DFT results

Within rev-vdW-DF2, Rh(acac)(CO)2 adsorbed on Rh(211) precovered with 7.3 CO per nm² (1.78 nm² cell, acac: acetylacetonate) (remark: this method missed its lab check on clean surfaces; an adsorbed state may be short-lived; it binds differently on the clean surface) is found to have a change in adsorption energy from the clean surface (positive if weaker) of 1.77 eV.
Within r2SCAN+rVV10, the reaction Mg-O-H* + GaMe3 → Mg-O-GaMe2* + CH4 (next cycle's ligand exchange; following O-H* + MgCp2 → O-Mg(C5H5)* + CpH and then O-Mg(C5H5)* + H2O → O-Mg(OH)* + CpH; the grafted Mg is bonded to two O and one OH of the surface) on α-cristobalite SiO2(101) with 4.9 single silanols per nm² (1.63 nm² cell) (remark: the starting surface has a lower form) is found to have a length of the new Ga-O bond in the product of 1.80 Å.
The Cl_i–As_Si complex in elemental silicon-I (spin state with total moment 1 μB for defect charge +1 and 0 μB for defect charge 0, metastable form of the defect at charge +1) was studied in r²SCAN (remark: it has rearranged away from the named sites; one charge is never the lowest (negative U); one charge would lose its carrier to a band; from an extrapolated curve; such values missed their lab check), where its relaxation energy (charge +1, from the geometry of charge 0) equals 0.23 eV and its Huang Rhys factor (charge +1, from the geometry of charge 0) equals 15.
a shorted capacitor of polar (Pca21) Hf0.5Zr0.5O2 (001) between TiC(110) electrodes (8 cation planes thick, ordered alloy, rock-salt TiC strained to fit the film, single domain, polarization counted from cubic fluorite, at the interface that the polarization points toward) was studied in r2SCAN+rVV10 (remark: not checked against measurements; an electrode reconstructed; an interface reacted; the film reconstructed here), where its distance from the film's outermost cations to the electrode's first plane equals 2.00 Å, its buckling of the electrode's first plane equals 1.37 Å, its Bader charge of the nearer half of the electrode equals 0.28 e/nm², its mean Bader charge of the film's outermost O equals -1.33 e and its greatest height of the film's O beyond its outermost cations equals 2.14 Å.
Within r²SCAN, an O vacancy holding one H (charge 0; as H on metal; the missing O was bonded to 2 In and 1 Zn; nearest metals In at 2.0 Å, In at 2.0 Å, Zn at 2.2 Å, Ga at 2.9 Å and Ga at 3.0 Å) in amorphous InGaZnO4 (remark: not checked against measurements; a learned potential made the glass; it may ionize in a larger cell; this form is never the stable one in HSE06) is found to have a standard deviation of the whole ESR pattern from In, Ga and H hyperfine splittings of 297.5 mT, a standard deviation of the whole ESR pattern from In, Ga and H hyperfine splittings (without the nucleus that adds most) of 142.7 mT and a participation ratio of the spin (as a share of a cell of about 170 atoms) of 0.059.
Within r²SCAN, the N_Ge–C_Ge complex in germanium-I (net magnetization 1 μB (q = -2), 0 μB (q = -3)) (remark: it has rearranged away from the named sites; one charge is never the lowest (negative U); other motions may carry the capture; depends on the cell's size; one charge would lose its carrier to a band; such barriers missed their lab check, and real ones can be far lower) is found to have a Marcus capture barrier (hole capture at charge -3) of 0.78 eV.
a shorted capacitor of polar (Pca21) Hf0.5Zr0.5O2 (111) between Pt(111) electrodes (6 cation planes thick, ordered alloy, fcc Pt strained to fit the film, abrupt single-domain model, polarization counted from cubic fluorite, with 1/2 O added and 1/2 H added for each outermost cation at its top interface, at the bottom electrode) was studied in RPBE on r2SCAN+rVV10 geometries (remark: the same calculation in r2SCAN+rVV10 missed its lab check; an electrode reconstructed; includes any change in the interface's bonding), where its change in the electron barrier on polarization switching (pointing away from the electrode minus toward it) equals 0.12 eV.
cleavage of chlorine from surface-bound AlH2Cl, with AlH2 and Cl both staying adsorbed, on NiAl(100) terminated by aluminum was studied in RPBE//rev-vdW-DF2 (remark: an earlier saddle may be higher), where its activation barrier from the adsorbed reactant equals 0.44 eV and its energy of the transition state relative to the gas-phase reactant equals -1.76 eV.
Within HSE06 on r2SCAN geometries, a Zn atom (neighbours O at 1.92, 2.12 and 2.13 Å; H at 1.72 Å; nearest metal Zn at 2.97 Å; 1.72 Å from the defect) at an O vacancy with one H 4.3 Å away (charge -1; as H on metal; the missing O was bonded to 2 In and 2 Zn; the metals nearest to the vacant site are In at 1.7 Å, Zn at 1.9 Å, Zn at 2.0 Å, Zn at 2.6 Å and Zn at 3.3 Å) in amorphous In-Ga-Zn oxide (In:Ga:Zn = 1:1:2) (remark: such values missed their lab check; a learned potential made the glass; it may ionize in a larger cell; metals trap two of the electrons, and in HSE06 such forms are almost never as stable as charge +1; includes a lasting rearrangement of the glass) is found to have a quadrupole coupling C_Q of ⁶⁷Zn of -24.3 MHz and a field-gradient asymmetry η of 0.25.
Within DD-RSH-CAM, the C_O defect in o-hafnium dioxide in Pca2_1 (lattice site of multiplicity 4 and Wyckoff letter a, bonded to 4 Hf and 3 O, bond lengths averaging 2.33 Å) is found to have a zero phonon line (hole capture at charge +3) of 3.60 eV, a relaxation energy (hole capture at charge +3) of 2.12 eV, a mean phonon energy (hole capture at charge +3) of 89 meV, a classical barrier to nonradiative capture (hole capture at charge +3) of 0.26 eV, an emission peak if radiative (hole capture at charge +3) of 1.49 eV and an emission width at 300 K (hole capture at charge +3) of 1.06 eV.
Within r2SCAN with half a core hole, the mean spectrum of 8 random O atoms in Ga-Zn-O in the amorphous phase (Ga:Zn at. ratio 1:2) (quenched, defect-free, sample ID 6, 1 eV broadening applied, energy calibrant: measured ZnO peak) (remark: such values missed their lab check; a learned potential made the glass) is found to have an onset of the O K-edge absorption (where the cross-section reaches 0.25 Mb) of 532.37 eV, a centroid of the O K-edge absorption (over 528 to 548 eV) of 538.96 eV and a peak energy of the O K-edge absorption (the only peak) of 536.9 eV.
Within LAK on r2SCAN geometries, a Zn atom (bonded to 4 O; 3.42 Å from the defect) at interstitial H (charge -1; as H on metal; nearest metals Zn at 1.6 Å, In at 1.9 Å, Zn at 2.4 Å, Zn at 3.1 Å and Zn at 3.4 Å) in amorphous In-Zn oxide (In:Zn = 1:3) (remark: such values missed their lab check; a learned potential made the glass; usually not the lowest form at this charge) is found to have a quadrupole coupling C_Q of ⁶⁷Zn of -21.3 MHz.
A surface Zn atom (bonded to 3 O, and to I of the adsorbate; 0.1 Å below the adsorbate-free surface's top heavy atom; one of 2 alike) beside reacted SiH2I2 (split into H2ISi (on O and Zn) and I (on Zn)) on pristine wurtzite ZnO(10-10) (surface coverage 0.75 nm⁻²) was studied in PBEsol ΔSCF on r2SCAN+rVV10 geometries (remark: its lab check passed, but had no case like this; other products may be lower), where its core-level Zn 2p3/2 binding-energy shift (relative to the substrate's own line) equals 0.72 eV.
An O atom (bonded to 2 In, 1 Ga and 1 Zn; 3.73 Å from the defect) at an O vacancy (charge +2; the missing O was bonded to 1 In, 2 Ga and 1 Zn; nearest metals In at 1.9 Å, Ga at 2.2 Å, Zn at 2.2 Å, Ga at 2.3 Å and Zn at 2.9 Å) in amorphous In-Ga-Zn oxide (In:Ga:Zn = 2:1:1) was studied in r²SCAN (remark: such values missed their lab check; a learned potential made the glass), where its quadrupole coupling C_Q of ¹⁷O equals 2.07 MHz and its field-gradient asymmetry η equals 0.54.
a Ga DB backed by three N atoms near the interface of SiO2 with the polar faces of Al0.25Ga0.75N (0.6 Å into the Al0.25Ga0.75N from interface 1, the metal face, (0001), of Al0.25Ga0.75N against SiO2, total charge 0, reaction: among the atoms of Ga-Cl + H2O, a step that breaks Al-Cl and forms Al-O) was studied in HISS (remark: one path at one site in one model; a more direct path may be much lower; not checked against measurements), where its reverse barrier equals 1.92 eV.
Co(CO)3(NO)* → Co(CO)3* + NO* on N(CH3)2-precovered (2.6 nm⁻²) Co/Si-terminated CoSi(100) (1.17 nm² of surface per periodic cell) was studied in harmonic transition-state theory on RPBE//rev-vdW-DF2 (remark: a pose with a barely broken bond is lower; an adsorbed state may be short-lived; it may split as it lands; the layer rearranges into a higher form than its reference, and a lower one may exist; no saddle, as the path falls straight to the products; may be too fast, as any rise to the separated fragments isn't counted), where its log10 of the forward rate constant in s⁻¹ (200 °C) equals 13.0, its log10 of the forward rate constant in s⁻¹ (300 °C) equals 13.1 and its log10 of the forward rate constant in s⁻¹ (400 °C) equals 13.1.